formula; space group; theory; spin moment at the U site [μB]
USi3; Pm-3m; HSE06+D3; 1.25
AuCu3-type UAl3; -; r²SCANh; 2.41
UB4; P4/mbm; r²SCAN0; 2.25
rock-salt UO; -; vdW-DF2; 1.81